DFT results

crystal  space group  case  method  remark  result
gaseous dmp  -  name: 3-dimethylaminopropyl radical  CCSD(T)//ωB97X-D3(BJ)  -  adiabatic electron affinity (AEA) 0.07 eV
C-for-Si substitution at the CSL interface of B20 CoSi(001) and TiN(111) (Ti-terminated)  -  one solute atom per 1.15 nm², matched at 6:15 surface cells, rotated by 0°, TiN strained by 1.5% and -2.4%  PBEsol  the same calculation in r2SCAN missed its lab check; an idealized interface, with no sites tried inside the TiN; the interface was relaxed in a higher electronic state; the conductor would break within itself first  change in Griffith work of interfacial separation per solute atom (Rice-Wang, negative if embrittling), solute on the CoSi fracture surface 0.86 eV
clean W(110) vs. SiOCH modelled as methylated a-SiO₂ with 2.8 Si-CH₃/nm² and 1.4 OH/nm²  -  initial uptake of tetrakis(dimethylamido)hafnium with no inhibitor, precursor at 10 Pa  transition-state theory on rev-vdW-DF2//r²SCAN+rVV10 (no better than guessing on published processes)  this method missed its lab check on sticking probabilities; first steps on ideal surfaces, not a film's selectivity; one patch of a glass that a learned potential made; the slab may have a lower form; this approach missed its lab check on selectivity; uptake on SiOCH may be too high; uptake on W(110) may be too high  log10 of the relative uptake rate on W(110) versus SiOCH at 150 °C 0.0; log10 of the relative uptake rate on W(110) versus SiOCH at 250 °C 0.0; log10 of the relative uptake rate on W(110) versus SiOCH at 350 °C 0.0
formation of Ir* and F* from IrF* on the Si-terminated IrSi(011) slab (bulk lattice parameters b < a < c)  -  -  optB88-vdW//rev-vdW-DF2  the same calculation in rev-vdW-DF2 missed its lab check; the saddle has no imaginary mode on a rigid slab; an earlier saddle may be higher  reaction barrier measured from the adsorbed reactant 0.51 eV
MoOBr4 adsorbed on Si-terminated tetragonal MoSi2(112)  -  -  r²SCAN+rVV10//rev-vdW-DF2  the same calculation in rev-vdW-DF2 missed its lab check; the surface itself rearranges; some starts fell apart, so it may be short-lived  ΔE_ads (negative for stable adsorption) -3.99 eV; formation energy (reference phases: Mo(s), HBr(g), H₂O(g), H₂(g)) -4.95 eV
hydroxylated monoclinic HfO₂(1̄11) with 2.3×10¹⁴ terminal and 2.3×10¹⁴ bridging OH/cm²  -  etch step *Hf + *OH + HCl(g) → *Hf-Cl + H2O(g) (HCl turning OH into H2O), 1.31 nm² cell  HSE06-D3(BJ)//r²SCAN+rVV10  not checked against measurements  E_ads of the reactant prior to reaction (more negative = stronger binding) -0.60 eV; ΔE_rxn (separated reactants → separated products, most favourable site found) -0.59 eV
β-Si₃N₄(0001) surface terminated with 6.0 NH₂ and 6.0 NH per nm²  -  band of the N-H stretch of hydrogen-bonded NH bonded to two Si (one mode per cell) at the reacting site after the step N-HfCl3* + NH3 → N-HfCl2(NH2)* + HCl (earlier: HfCl4 binds at N-H and loses Cl as HCl), 1.5 nm² cell  PBEsol  not checked against measurements; the product may have lower forms  IR band intensity per simulation cell (electric field along the surface normal) 53 km/mol
TiSi2  Fddd  free-standing 1.32 nm diameter [010] nanowire, with a the shortest axis and c the longest, 81 atoms per repeat, as Ti27Si54  RPBE on rescaled r²SCAN geometries  not checked against measurements; partly reconstructed from the ideal cut  energy per atom relative to the bulk crystal at 0 K 0.451 eV atom⁻¹; (E − E_bulk)/A at 0 K (A the nominal surface area) 1.68 J m-2
gaseous Ir(SiH3)⁻  -  anion of: (silyl)iridium  ωB97M-V//ωB97X-D3(BJ)  -  spin multiplicity of the ground state 2
cubic gallium monoarsenide  -  Fe_Ga  r2SCAN  -  Bader charge of the Fe atom in charge state 0 0.85 e; Bader charge of the Fe atom in charge state -1 0.73 e
Zn atom dissolved interstitially in amorphous Si₃N₄  -  mean over cells' lowest sites  DD-PBE0 on r²SCAN geometries  not checked against measurements; a learned potential made the glass; the guest binds to a flaw of the glass in some cells; a charge between them is left out, as it didn't stay on the guest  (+2/0) thermodynamic transition level above the valence band edge 2.28 eV
dimerized Si(100)-(2×1) with one terminal Si-F bond per dimer atom  -  etch step (*Ge)(*Si)SiF2 + HF(g) → (*Ge)SiF3 + *SiH (HF breaking the Si-Si back bond; once the site has reacted with 1 F2; Ge in place of one of the site's Si neighbours), 1.18 nm² cell  HSE06-D3(BJ)//r²SCAN+rVV10 with a CCSD(T) cluster correction  r2SCAN+rVV10 missed its lab check on barriers  activation energy Ea with respect to the adsorbed reactant state 1.74 eV; transition state energy ETS referenced to the free reactants 1.48 eV; reverse barrier 2.73 eV; overall activation barrier ΔE‡ (largest uphill difference between any state and a subsequent one) 1.74 eV
gaseous MoFCl⁺  -  quartet, cation of: chlorofluoromolybdenum  ωB97X-D3(BJ)  -  r(Mo-F) 1.790 angstrom; r(Mo-Cl) 2.152 angstrom; Cl-Mo-F bond angle 134 degrees
the gas-phase dissociative electron attachment e⁻ + SiHMe(OEt)2 → SiMe(OEt)2⁻ + H  -  -  ωB97M-V//ωB97X-D3(BJ)  not checked against measurements  thermodynamic threshold energy at 0 K 2.83 eV
reaction Ru(C2H5)Cp(CO)2* + O* → Ru(cyclo[CCHCHCHCH])(C2H5)(CO)2* + OH* on Ru(0001)  -  -  harmonic transition-state theory on RPBE//rev-vdW-DF2  -  log10 of the forward rate coefficient in s⁻¹ per surface site at 200 °C, for unit coverages of the reactants -0.4; log10 of the forward rate coefficient in s⁻¹ per surface site at 300 °C, for unit coverages of the reactants 2.0; log10 of the forward rate coefficient in s⁻¹ per surface site at 400 °C, for unit coverages of the reactants 3.6
the gas-phase reaction Ta(NtBu)H(NEt2)2 → Ta(NtBu)(NEt2) + HNEt2  -  -  r²SCAN-D4//PBE0-D3(BJ)  not checked against measurements  reaction enthalpy change, ΔH_rxn (298 K) 341.9 kJ/mol
Rh thermal ALD on Rh(111) with Rh(C₂H₄)₂(acac) as precursor and H₂ as co-reactant  -  doses: 10 Pa for 2 s then 100 Pa for 10 s, with 5 s purges, acac: acetylacetonate  a mean-field microkinetic model on r²SCAN+rVV10//rev-vdW-DF2 (worse than guessing on published processes)  this model missed its lab check; the model has no sink for the precursor's carbon, so any that stays limits growth; no sign that the precursor is stable; the slab's lower magnetic state isn't used  atomic layer deposition window, upper temperature (scanned 50–400 °C) 400 °C
polar orthorhombic (Pca21) HfO2 with Y on 6.25% of the cation sites and compensating vacancies on 1.56% of the O sites  -  (001) film at -1% biaxial strain, one quasi-random Hf30Y2O63 cell, single domain, axis 1 the long one and 3 along the polarization as counted from fluorite  LDA  not checked against measurements  stiffness matrix element C44 91 GPa; stiffness matrix element C55 93 GPa; stiffness matrix element C66 135 GPa
zinc-blende AlAs  F-43m  Li on Al's site, charge -2, no free-carrier scattering, 1e20 defects/cm³  r²SCAN + T-matrix and Boltzmann transport  this method missed its lab check on dopants that give free carriers; the defect's scattering is probably a little low; the change in the bonds probably reaches beyond the atoms calculated  avg. phonon-defect scattering rate (ΔIFC only, f = 0.5 THz) 0.022 ns⁻¹; avg. phonon-defect scattering rate (ΔIFC only, f = 1 THz) 0.41 ns⁻¹; avg. phonon-defect scattering rate (ΔIFC only, f = 1.5 THz) 3.1 ns⁻¹; avg. phonon-defect scattering rate (ΔIFC only, f = 2 THz) 30 ns⁻¹; avg. phonon-defect scattering rate (ΔIFC only, f = 3 THz) 80 ns⁻¹; avg. phonon-defect scattering rate (ΔIFC only, f = 4 THz) 68 ns⁻¹
transfer of one fluorine atom from adsorbed Mo(NH₂)F₄ to the Mo/N-terminated β-Mo₂N(001) surface to leave adsorbed Mo(NH₂)F₃  -  -  optB88-vdW//rev-vdW-DF2  the same calculation in rev-vdW-DF2 missed its lab check  reaction barrier measured from the adsorbed reactant 0.81 eV
Y- and Ta-codoped o-ZrO₂ (Pca2₁), Y at 6.25% and Ta at 6.25% of the cation sublattice  -  stress-free, one quasi-random Zr28Y2Ta2O64 cell, lowest unconstrained path found for polarization reversal in 32 formula units  HSE06 on r²SCAN+rVV10 geometries  -  calculated VBM–CBM gap (at the transition state) 5.44 eV
SiIN(C(CH₃)(NCH₃))(CH₃) surface species on (100)-oriented, Ni-terminated delta-Ni₂Si (axes chosen so that b < a < c)  -  -  rev-vdW-DF2  an adsorbate has partly split  total net Bader charge summed over the adsorbate atoms 0.22 e; work function change upon adsorption at one adsorbate per 1.05 nm² -1.22 eV; upper end of the adsorbate's harmonic vibrational spectrum 3073 cm^-1
Ar + Sb system (two neutral atoms in free space)  -  lowest electronic state found, head-on collision, by centre-of-mass energy  scalar-relativistic r²SCAN  not checked against measurements  internuclear separation at closest approach for E = 1000 eV 0.595 angstrom; internuclear separation at closest approach for E = 3000 eV 0.4012 angstrom
low-density non-crystalline InGaZnO₄ (mass density 4.75 g/cm³)  -  Ga atom (bonded to 4 O; 3.26 Å from the defect) at interstitial H (charge -1; as H on metal; nearest metals Zn at 1.7 Å, In at 2.1 Å, Zn at 2.9 Å, In at 2.9 Å and Ga at 3.3 Å)  r2SCAN  not checked against measurements; a learned potential made the glass; usually not the lowest form at this charge; without the cell's charged background, about 0.2 eV higher per unit of positive charge; with the core hole its sign may differ  initial-state gallium 1s core-electron binding energy minus its mean value in the film without defects -0.13 eV; initial-state contribution to the Ga 1s binding energy shift, referenced to the same atom with no defect present -0.13 eV